DFT results

## In3Sc4N7 (No. 44), As_N (site 3 of 7), on 1 of 14 sublattice sites
MACE-MPA-0 (machine-learned potential) results
substitutional energy: 3.4 eV